Calculated properties

At the r2SCAN level, Be$_{3}$Co$_{2}$S$_{5}$ (space group I$\bar{4}$m2) shows a net magnetization of 0.00 μB per atom.
According to r2SCAN, K6BeMoO4F6 (space group R3m) has a net magnetization of 0.00 μB per atom.